Calculated properties

Measurements on TaO2 (phase not stated) find a density of 10 g/cm³ (tetragonal). With r2SCAN+D3(BJ), we obtain for trigonal TaO2 (P-3m1) a D_calc of 9.463 g/cm³, an average nearest-neighbor distance of 2.066 Å, a lattice parameter along the a axis of 3.028 Å, a length of lattice vector c of 4.706 Å and an avg. NN distance at the O site (3 neighbors) of 2.066 Å.